Simulation summary

non-crystalline C<sub>5</sub>N<sub>10</sub>Si<sub>85</sub> (mass density 2.478 g cm⁻³); r2SCAN+rVV10 (remark: a learned potential made the glass); tensile modulus: 133 GPa; average bond length: 2.219 Å; energy of formation from the elements: 0.0849 eV atom⁻¹; pressure (p): 0.62 GPa
non-crystalline H<sub>33</sub>N<sub>6</sub>Si<sub>61</sub> (mass density 1.900 g cm⁻³); r2SCAN+rVV10 (remark: a learned potential made the glass); tensile modulus: 58.8 GPa; average CN: 3.90; average bond length: 2.274 Å; energy of formation from the elements: 0.0819 eV atom⁻¹; pressure (p): 0.69 GPa
amorphous Si52N31H17 at 2.499 g/cm³; r2SCAN+rVV10 (remark: a learned potential made the glass); tensile modulus: 143 GPa; average CN: 3.60; average bond length: 1.955 Å; energy of formation from the elements: -0.480 eV atom⁻¹; pressure (p): 0.46 GPa
non-crystalline B<sub>80</sub>H<sub>5</sub>Si<sub>15</sub> (mass density 1.850 g cm⁻³); r2SCAN+rVV10 (remark: a learned potential made the glass); tensile modulus: 142 GPa; average CN: 5.48; average bond length: 1.864 Å; energy of formation from the elements: 0.298 eV atom⁻¹; pressure (p): -4.7 GPa
non-crystalline C<sub>0.7</sub>H<sub>0.3</sub> (mass density 2.146 g cm⁻³); r2SCAN+rVV10 (remark: a learned potential made the glass); tensile modulus: 214 GPa; average CN: 3.32; average bond length: 1.460 Å; energy of formation from the elements: 0.277 eV atom⁻¹; pressure (p): 8.3 GPa
non-crystalline B<sub>11</sub>Si<sub>89</sub> (mass density 2.244 g cm⁻³); r2SCAN+rVV10 (remark: a learned potential made the glass); tensile modulus: 116 GPa; average bond length: 2.299 Å; energy of formation from the elements: 0.302 eV atom⁻¹; pressure (p): -2.3 GPa
non-crystalline H<sub>31</sub>N<sub>25</sub>Si<sub>44</sub> (mass density 2.262 g cm⁻³); r2SCAN+rVV10 (remark: a learned potential made the glass); tensile modulus: 105 GPa; average bond length: 1.940 Å; energy of formation from the elements: -0.388 eV atom⁻¹; pressure (p): 2.3 GPa
non-crystalline C<sub>9</sub>Si<sub>91</sub> (mass density 2.246 g cm⁻³); r2SCAN+rVV10 (remark: a learned potential made the glass); tensile modulus: 116 GPa; average bond length: 2.307 Å; energy of formation from the elements: 0.294 eV atom⁻¹; pressure (p): -3.7 GPa
non-crystalline N<sub>19</sub>Si<sub>81</sub> (mass density 2.563 g cm⁻³); r2SCAN+rVV10 (remark: a learned potential made the glass); tensile modulus: 143 GPa; average CN: 3.83; average bond length: 2.171 Å; energy of formation from the elements: -0.102 eV atom⁻¹; pressure (p): 1.4 GPa
amorphous C88H12 at 3.036 g/cm³; r2SCAN+rVV10 (remark: a learned potential made the glass); tensile modulus: 682 GPa; average CN: 3.71; average bond length: 1.513 Å; energy of formation from the elements: 0.509 eV atom⁻¹; pressure (p): 18 GPa
non-crystalline Si<sub>0.9</sub>H<sub>0.1</sub> (mass density 2.199 g cm⁻³); r2SCAN+rVV10 (remark: a learned potential made the glass); tensile modulus: 100 GPa; average CN: 3.99; average bond length: 2.357 Å; energy of formation from the elements: 0.258 eV atom⁻¹; pressure (p): 0.15 GPa
non-crystalline H<sub>29</sub>Si<sub>71</sub> (mass density 2.253 g cm⁻³); r2SCAN+rVV10 (remark: a learned potential made the glass); tensile modulus: 91.0 GPa; average CN: 4.00; average bond length: 2.325 Å; energy of formation from the elements: 0.240 eV atom⁻¹; pressure (p): 5.1 GPa
non-crystalline C<sub>63</sub>Si<sub>37</sub> (mass density 2.605 g cm⁻³); r2SCAN+rVV10 (remark: a learned potential made the glass); tensile modulus: 243 GPa; average bond length: 1.814 Å; energy of formation from the elements: 0.409 eV atom⁻¹; pressure (p): -4.0 GPa
non-crystalline C<sub>38</sub>H<sub>24</sub>Si<sub>38</sub> (mass density 2.109 g cm⁻³); r2SCAN+rVV10 (remark: a learned potential made the glass); tensile modulus: 142 GPa; average bond length: 1.915 Å; energy of formation from the elements: 0.0950 eV atom⁻¹; pressure (p): -6.1 GPa
non-crystalline C<sub>36</sub>H<sub>7</sub>Si<sub>57</sub> (mass density 2.591 g cm⁻³); r2SCAN+rVV10 (remark: a learned potential made the glass); tensile modulus: 197 GPa; average bond length: 2.023 Å; energy of formation from the elements: 0.209 eV atom⁻¹; pressure (p): -4.2 GPa
amorphous C68H32 at 2.269 g/cm³; r2SCAN+rVV10 (remark: a learned potential made the glass); tensile modulus: 276 GPa; average CN: 3.43; average bond length: 1.484 Å; energy of formation from the elements: 0.283 eV atom⁻¹; pressure (p): 13 GPa